DFT results

Crystal & Symmetry & System & Functional & Maximum spin magnetic moment on a single atom [Bohr magnetons] \\
\hline
CoIn$_{2}$TiO$_{6}$ & R3, No. 146 & +2.25% (0001) biaxial strain & HSE06 & 2.705 \\